Simulation summary

## hcp Ag (P63/mmc), (10-11) surface, 4.4 Å film
PET-OMAD-S (machine-learned potential) results
surface energy: 1.09 J m⁻²
measured: Ag (Fm-3m): mean surface energy = 1.14 J/m² (crystal-vapour)